DFT results

Q: What does r2SCAN give for a neutral Ga monovacancy in Ti5Ga2C3 [R-3m]?
A: The total magnetic moment change ΔM upon vacancy formation is 0.00 μB.